- 4H-SiC (P63mc), vanadium (V, which isn't a vacancy) on Si's site next to interstitial C, 4H polytype, charge +1, spin 1, on the quasi-cubic site of Si, about C3v symmetry: PBEsol on HSE06 geometries (remark: the ground state is unsure) integrated spin density summed over all C sites 0.98 electrons, integrated spin density summed over all Si sites 0.25 electrons, integrated spin density summed over all V sites 0.77 electrons